First-principles data

formula, symmetry, method, remark, enthalpy of formation [eV atom⁻¹]
rhombohedral BaNi3, "R-3m, No. 166", HSE06, doubtful: it includes the strain energy of another functional's geometry, 0.10